Simulation summary

HSE predicts that W2TiSiC4 (P3m1) (-1% biaxial strain in the (0001) plane) has a density of electronic states g(E) within roughly 0.2 eV on either side of the Fermi level of 0.346 states/eV per atom, an E_strained − E_unstrained of 2.783 meV/atom and an average in-plane stress (tensile positive) of -3.715 GPa.
HSE12s+SOC gives WPt2In (P4/mmm) a theoretical energy gap of 0.0 eV.